First-principles data

We ran r²SCAN on hexagonal Ba5Zn5In [P-6m2, No. 187] and found that its elastic shear modulus is 13 GPa and its E is 33 GPa.
When tetragonal Ti5In3 [P4/mmm, No. 123] is calculated with r²SCAN, the elastic shear modulus is 45 GPa and the E is 119 GPa.
We ran r²SCAN on orthorhombic HfPd [Cmcm, No. 63] and found that its elastic shear modulus is 35 GPa and its E is 97 GPa.
We ran r2SCAN+rVV10 on rhombohedral Tl2MgSe2 [R-3m, No. 166] and found that its elastic shear modulus is 15 GPa and its E is 37 GPa.
We ran r2SCAN+U+rVV10 on tetragonal Mg4VO5 [I4/m, No. 87] and found that its elastic shear modulus is 131 GPa and its E is 315 GPa.
We ran PBEsol on orthorhombic Cu2SnSeS2 [Imm2, No. 44] and found that its elastic shear modulus is 27 GPa and its E is 73 GPa.
When orthorhombic Y2PdGa [Pmma, No. 51] is calculated with r²SCAN, the elastic shear modulus is 30 GPa and the E is 80 GPa.
We ran r²SCAN on triclinic Mn13Ge2 [P-1, No. 2] and found that its elastic shear modulus is 43 GPa and its E is 110 GPa.
When monoclinic ScMo2O6 [P2_1, No. 4] is calculated with r2SCAN+U, the elastic shear modulus is 96 GPa and the E is 250 GPa.
When MgCo7B16O32 [C2] is calculated with r2SCAN+U, the elastic shear modulus is 105 GPa and the E is 265 GPa.
We ran r²SCAN on CsSn4S8 [R-3m] and found that its elastic shear modulus is 10 GPa and its E is 26 GPa.
When CsCl-type ScRu is calculated with r²SCAN, the elastic shear modulus is 59 GPa and the E is 156 GPa. When it is measured, the Young's modulus is 155 GPa (B2).
We ran r²SCAN on orthorhombic CsCuO2 [Cmcm, No. 63] and found that its elastic shear modulus is 13 GPa and its E is 35 GPa.
We ran r²SCAN on Rb2MnAs2 [Ibam] and found that its elastic shear modulus is 6 GPa and its E is 18 GPa.
When rhombohedral MgB9N [R-3m, No. 166] is calculated with r²SCAN, the elastic shear modulus is 179 GPa and the E is 421 GPa.
We ran r²SCAN on orthorhombic Ti5Rh6Cu [Immm, No. 71] and found that its elastic shear modulus is 65 GPa and its E is 176 GPa.